Relaxed structures from a DFT study of these cases:
- a Ge dangling bond (backed by three Si) with N in place of the Ge near the interface of SiO2 on relaxed Si0.75Ge0.25(001)
- a Ge dangling bond (backed by three Si) near the interface of SiO2 on relaxed Si0.75Ge0.25(001)

They can include metastable forms and reference structures, such as a clean host or a free molecule. Learned potentials proposed many of the starting structures, and made any amorphous part.

A periodic cell (Ge23H3NO72Si112, charge -2), relaxed in HSE06:
211
Lattice="10.9898 0 0 0 10.9898 0 0.0872 0.6446 30.3031" pbc="T T T"
O 10.692 5.149 0.138
N 2.044 6.479 0.163
O 10.83 0.319 0.404
O 5.315 9.105 0.384
O 3.484 10.884 0.423
Ge 6.555 1.216 0.564
Si 4.704 4.714 0.688
Si 0.903 1.472 0.829
Si 6.577 6.271 0.761
Si 9.521 4.373 0.904
Si 9.851 10.085 0.923
Si 2.737 5.782 1.485
Si 5.701 8.23 1.726
Si 2.678 0.354 1.814
Si 0.1 8.378 1.913
Si 8.143 0.182 2.041
Si 5.551 2.921 1.952
Si 10.8 2.944 2.185
Si 8.227 5.689 2.279
Si 1.416 4.418 3.128
Si 4.013 7.119 3.071
Si 1.42 9.787 3.212
Si 4.07 1.631 3.253
Si 6.861 9.677 3.278
Si 6.895 4.187 3.446
Si 9.624 7.243 3.356
Si 9.467 1.542 3.461
Ge 0.018 0.148 4.646
Ge 5.426 0.135 4.59
Si 2.708 3.028 4.592
Ge 5.378 5.685 4.557
Ge 10.983 5.711 4.603
Si 2.792 8.478 4.597
Si 8.233 8.464 4.752
Si 8.229 2.924 4.863
Ge 1.366 1.631 6.039
Si 4.064 4.322 6.035
Ge 1.401 7.102 6.02
Ge 6.81 7.058 6.043
Ge 6.815 1.504 6.108
Si 9.635 4.347 6.089
Si 4.08 9.8 6.054
Si 9.618 9.808 6.096
Si 2.744 0.207 7.412
Si 5.439 2.956 7.421
Si 2.741 5.696 7.424
Si 8.229 5.689 7.424
Si 10.988 8.445 7.443
Si 5.449 8.46 7.428
Si 8.261 0.171 7.467
Si 10.983 2.983 7.451
Si 4.086 1.588 8.784
Si 9.612 1.596 8.79
Si 1.385 4.318 8.789
Si 6.876 4.291 8.768
Si 4.09 7.09 8.779
Si 9.585 7.08 8.78
Si 1.395 9.808 8.785
Si 6.872 9.787 8.78
Ge 5.473 5.68 10.136
Si 8.232 8.452 10.147
Si 2.761 2.97 10.153
Si 8.265 2.96 10.154
Ge 10.955 5.668 10.155
Si 2.764 8.454 10.17
Ge 5.492 11.188 10.155
Ge 10.995 11.186 10.171
Si 4.109 4.308 11.549
Si 9.588 9.794 11.522
Ge 1.421 1.613 11.596
Ge 6.909 1.603 11.584
Si 9.602 4.288 11.577
Ge 1.387 7.051 11.561
Ge 6.87 7.076 11.566
Si 4.133 9.801 11.558
Si 5.512 3.022 12.931
Si 8.247 5.666 12.924
Si 10.932 8.419 12.867
Si 2.83 11.189 12.938
Si 8.297 11.167 12.936
Si 11.001 2.986 12.981
Si 2.751 5.627 12.952
Si 5.468 8.442 12.96
Si 1.347 9.788 14.125
Si 4.235 1.611 14.285
Si 9.633 1.597 14.296
Si 6.848 4.402 14.336
Si 9.624 7.008 14.261
Si 4.045 7.061 14.287
Si 6.947 9.76 14.266
Si 1.415 4.289 14.4
Si 8.267 3.009 15.605
Si 2.608 8.426 15.554
Si 8.325 8.405 15.63
Ge 0.058 11.156 15.614
Si 2.802 2.846 15.72
Ge 5.676 11.195 15.653
Ge 5.444 5.822 15.759
Ge 11.03 5.75 15.777
Ge 3.732 10.159 16.673
Si 1.998 0.839 16.816
Si 10.105 9.368 16.851
Si 7.125 1.589 17.03
Si 0.848 7.707 16.98
Ge 9.741 4.14 17.124
Si 4.186 4.241 17.051
Si 6.879 7.258 17.098
H 10.752 3.081 17.585
O 8.334 1.011 18.016
O 7.541 6.135 18.065
H 3.912 9.757 18.13
Si 5.451 2.636 18.239
O 3.28 5.051 18.2
O 6.3 8.392 18.152
O 9.736 9.814 18.405
O 1.834 0.692 18.484
O 4.329 1.491 18.601
O 1.071 7.566 18.633
Si 8.715 5.394 18.88
Si 8.834 10.942 19.131
O 0.872 5.073 19.304
Si 2.918 1.488 19.388
O 2.261 2.941 19.425
Si 2.371 4.516 19.427
O 9.741 6.529 19.442
Si 6.452 9.025 19.632
O 5.985 3.145 19.683
Si 0.348 6.557 19.674
O 7.483 10.258 19.698
O 8.033 4.688 20.171
O 5.006 9.555 20.162
O 9.688 0.658 20.329
Si 6.609 4.175 20.737
O 6.968 7.922 20.71
O 3.233 1.018 20.887
O 2.969 4.914 20.861
O 5.539 5.371 20.921
O 3.793 7.362 20.885
O 0.714 6.826 21.217
Si 4.104 5.878 21.443
Si 4.211 8.838 21.387
Si 10.348 11.347 21.79
O 0.955 0.566 21.903
O 2.912 9.655 21.861
O 6.865 3.389 22.11
O 10.13 9.782 22.069
Si 2.522 11.218 22.099
Si 6.773 8.002 22.324
O 5.299 8.641 22.589
Si 0.403 6.587 22.787
O 9.634 1.229 22.938
O 6.968 6.538 22.943
O 4.023 5.863 23.043
O 7.859 8.969 22.988
O 10.092 7.461 23.122
O 10.9 5.106 23.222
Si 9.447 8.91 23.227
O 3.075 0.632 23.555
Si 6.456 3.069 23.638
O 1.726 6.963 23.645
O 5.128 2.175 23.689
O 7.618 2.198 24.306
Si 3.084 6.336 24.282
Si 9.176 1.833 24.375
O 6.236 4.478 24.401
Si 7.075 5.863 24.415
Si 4.045 1.407 24.606
Si 10.08 4.774 24.597
O 8.61 5.45 24.637
O 10.01 3.17 24.664
O 9.696 9.391 24.708
O 2.797 5.051 25.186
O 3.879 7.434 25.153
O 3.16 2.501 25.373
O 6.469 6.947 25.456
O 9.361 0.794 25.589
O 4.765 11.453 25.71
O 10.885 5.345 25.857
Si 10.039 10.353 25.925
O 0.652 10.533 25.97
Si 3.252 3.881 26.197
Si 5.127 7.539 26.197
O 5.248 9.083 26.657
O 4.725 4.105 26.809
Si 4.528 10.496 27.021
O 2.935 10.332 27.154
O 9.54 9.655 27.284
Si 1.453 10.904 27.333
O 1.321 1.498 27.509
O 2.301 3.847 27.465
Si 10.708 5.266 27.473
O 4.889 6.622 27.493
O 9.229 5.829 27.821
O 10.783 3.689 27.913
O 6.853 4.856 27.993
Si 5.259 5.109 27.966
O 0.895 6.119 28.149
Si 1.202 2.94 28.2
O 5.04 11.102 28.439
O 0.741 10.207 28.579
Si 10.291 9.468 28.732
Si 8.031 5.544 28.861
O 10.648 8.001 29.203
O 4.623 4.844 29.411
O 7.405 6.888 29.549
H 7.342 2.423 29.636
Si 0.744 6.84 29.641
O 1.523 2.843 29.763
O 9.314 10.175 29.797
O 8.547 4.533 30.027
Si 5.039 11.21 30.095

A periodic cell (Ge23H3NO72Si112, charge +1, net moment 1 μB), relaxed in HSE06:
211
Lattice="10.9898 0 0 0 10.9898 0 0.0872 0.6446 30.3031" pbc="T T T"
O 10.554 5.126 0.239
O 10.949 0.308 0.39
O 5.275 9.112 0.389
O 3.493 10.92 0.385
Ge 6.565 1.22 0.524
Si 4.512 4.819 0.645
Si 0.967 1.502 0.847
Si 6.488 6.276 0.77
N 1.286 7.009 0.799
Si 9.916 10.099 0.797
Si 9.377 4.273 0.931
Si 2.496 5.944 1.68
Si 5.691 8.256 1.724
Si 2.739 0.348 1.805
Si 0.263 8.225 1.758
Si 5.467 2.953 1.882
Si 8.186 0.16 2.016
Si 10.761 2.91 2.192
Si 8.124 5.626 2.292
Si 4.031 7.137 3.107
Si 1.535 9.701 3.135
Si 4.11 1.608 3.245
Si 1.357 4.37 3.175
Si 9.673 7.11 3.249
Si 6.892 9.666 3.252
Si 6.821 4.123 3.441
Si 9.47 1.491 3.464
Ge 5.47 0.12 4.59
Si 2.728 2.984 4.579
Ge 5.353 5.644 4.577
Si 2.817 8.442 4.65
Ge 0.021 11.02 4.582
Ge 10.97 5.663 4.653
Si 8.303 8.422 4.657
Si 8.202 2.875 4.85
Ge 1.385 1.538 5.965
Si 4.052 4.278 6.047
Ge 6.866 7.013 5.973
Ge 1.404 7.065 6.032
Si 4.128 9.779 6.049
Ge 6.828 1.465 6.127
Si 9.615 4.281 6.084
Si 9.636 9.739 6.073
Si 2.766 0.166 7.406
Si 5.443 2.923 7.434
Si 10.996 2.898 7.409
Si 8.234 5.647 7.423
Si 2.745 5.657 7.442
Si 5.506 8.415 7.401
Si 10.997 8.406 7.458
Si 8.284 11.107 7.459
Si 4.097 1.548 8.784
Si 9.633 1.541 8.776
Si 1.391 4.25 8.763
Si 6.884 4.256 8.767
Si 4.128 7.05 8.753
Si 9.595 7.033 8.774
Si 6.897 9.741 8.772
Si 1.415 9.772 8.776
Si 8.285 2.918 10.144
Ge 5.491 5.649 10.149
Ge 10.968 5.613 10.145
Si 2.771 2.93 10.158
Si 2.794 8.417 10.156
Si 8.251 8.41 10.154
Ge 5.512 11.146 10.153
Ge 0.029 11.15 10.179
Si 4.122 4.273 11.544
Ge 1.412 7.003 11.534
Si 9.611 9.754 11.518
Ge 1.438 1.576 11.601
Ge 6.929 1.566 11.573
Si 9.616 4.247 11.571
Ge 6.888 7.046 11.571
Si 4.153 9.762 11.55
Si 5.534 2.99 12.927
Si 8.27 5.637 12.924
Si 10.959 8.377 12.86
Si 8.319 11.134 12.934
Si 2.852 11.152 12.937
Si 11.017 2.955 12.984
Si 2.768 5.595 12.953
Si 5.486 8.415 12.968
Si 1.371 9.749 14.118
Si 4.255 1.577 14.275
Si 9.651 1.566 14.294
Si 6.868 4.379 14.33
Si 4.062 7.032 14.286
Si 9.648 6.977 14.262
Si 6.97 9.734 14.268
Si 1.43 4.262 14.401
Si 8.291 2.993 15.596
Si 2.629 8.396 15.558
Si 8.352 8.383 15.634
Ge 0.083 11.123 15.604
Si 2.826 2.817 15.706
Ge 5.697 11.175 15.652
Ge 0.057 5.722 15.787
Ge 5.471 5.804 15.756
Ge 3.759 10.13 16.67
Si 2.025 0.811 16.805
Si 10.127 9.351 16.863
Si 7.141 1.585 17.022
Si 4.205 4.223 17.034
Si 0.867 7.686 16.989
Ge 9.762 4.107 17.133
Si 6.903 7.245 17.111
H 10.775 3.039 17.563
O 8.365 0.999 17.968
O 7.561 6.096 18.041
O 3.287 5.06 18.144
H 3.948 9.724 18.123
Si 5.464 2.626 18.242
O 6.347 8.378 18.168
O 9.764 9.821 18.404
O 1.86 0.671 18.465
O 4.36 1.459 18.577
O 1.089 7.543 18.634
Si 8.728 5.37 18.883
Si 8.859 10.96 19.117
O 0.886 5.045 19.26
Si 2.946 1.478 19.365
O 2.305 2.936 19.353
Si 2.394 4.51 19.382
O 9.757 6.506 19.425
Si 6.49 9.036 19.645
O 5.966 3.165 19.682
Si 0.363 6.52 19.666
O 7.506 10.282 19.683
O 8.039 4.672 20.17
O 5.035 9.553 20.159
O 9.703 0.73 20.288
Si 6.598 4.199 20.733
O 7.023 7.956 20.74
O 2.999 4.909 20.811
O 3.249 1.035 20.872
O 5.557 5.421 20.904
O 3.781 7.379 20.877
O 0.737 6.747 21.211
Si 4.106 5.893 21.415
Si 4.224 8.847 21.38
Si 10.35 11.418 21.756
O 0.963 0.57 21.875
O 2.932 9.675 21.855
O 10.053 9.863 22.015
O 6.819 3.432 22.121
Si 2.528 11.234 22.076
Si 6.79 8.024 22.348
O 5.301 8.635 22.591
Si 0.399 6.607 22.784
O 9.692 1.351 22.907
O 4 5.854 23.02
O 6.999 6.56 22.972
O 10.075 7.493 23.013
O 7.849 8.997 23.058
Si 9.45 8.946 23.175
O 10.919 5.159 23.345
O 3.067 0.669 23.536
O 1.718 7.025 23.633
Si 6.447 3.12 23.654
O 5.094 2.267 23.753
Si 3.07 6.365 24.243
Si 9.181 1.901 24.345
O 7.615 2.22 24.273
O 6.294 4.519 24.455
Si 7.11 5.916 24.452
Si 3.999 1.452 24.6
O 9.847 9.4 24.64
Si 10.095 4.84 24.71
O 9.975 3.236 24.767
O 8.65 5.566 24.759
O 3.873 7.456 25.121
O 2.756 5.093 25.173
O 3.071 2.506 25.393
O 9.35 0.812 25.524
O 6.471 6.993 25.488
O 4.703 11.494 25.717
Si 10.054 10.396 25.846
O 10.911 5.378 26.007
O 0.653 10.625 26.013
Si 3.179 3.908 26.166
Si 5.106 7.581 26.165
O 5.207 9.117 26.655
O 4.641 4.126 26.816
Si 4.505 10.533 27.011
O 9.48 9.669 27.185
O 2.92 10.385 27.266
O 2.213 3.888 27.442
Si 1.422 10.912 27.399
O 4.837 6.673 27.477
Si 10.709 5.33 27.607
O 1.234 1.482 27.726
Si 5.177 5.158 27.93
O 9.206 5.861 27.923
O 6.766 4.866 28.009
O 10.79 3.782 28.127
Si 1.202 2.981 28.284
O 0.822 6.289 28.385
O 5.078 11.124 28.427
Si 10.15 9.519 28.641
O 0.692 10.048 28.557
Si 7.949 5.533 28.87
O 4.489 4.955 29.384
O 10.269 8.081 29.356
H 7.356 2.396 29.587
O 7.322 6.866 29.583
O 9.265 10.374 29.686
O 1.62 2.937 29.843
Si 0.382 6.987 29.805
O 8.435 4.487 30.031
Si 5.05 11.218 30.058
